HfGeSi$_2$O$_8$ [C2/m] was studied in DFT (PBE), where its calculated smallest direct gap equals 2.790 eV.
NbTi$_2$S$_6$ [P$\bar{3}$m1] (at 3 GPa) was studied in r²SCAN+rVV10, where its lattice constant a equals 3.361 Å, its lattice constant c equals 16.66 Å, its density equals 3.881 g/cm³, its mean distance to the nearest neighbour equals 2.423 Å and its mean distance from the Ti site to its 6 nearest neighbours equals 2.402 Å.
Within DFT (PBEsol), NbWCN [Pmm2] (-3% biaxial strain in the (010) plane) is found to have a lowest optical phonon at the zone centre (negative if imaginary) of 212.7 cm⁻¹.
K$_2$Na$_2$H$_4$SeS$_3$ [Cm] (+2.25% shear strain between [100] and [010]) was studied in DFT-LDA, where its calculated band gap equals 2.50 eV.